Q: What does PBE give for Y4As2Se3 (P-6m2) (remark: without LO-TO splitting)?
A: The highest optical phonon frequency at Γ is 236 cm^-1.

Task: estimate the PBEsol result for MgGeNSb (P3m1) (remark: without LO-TO splitting).
Answer: highest optical phonon frequency at Γ 650 cm^-1

Q: What does PET-MAD-S 1.6+D3(BJ) (machine-learned potential) give for a sheet of AlGa5Se6 (+1.5% biaxial strain in its plane) (remark: without LO-TO splitting)?
A: The highest optical phonon frequency at Γ is 383 cm^-1.

Task: estimate the MACE-MPA-0 (machine-learned potential) result for AgOsCa2O6 (Fm-3m) (remark: without LO-TO splitting).
Answer: highest optical phonon frequency at Γ 699 cm^-1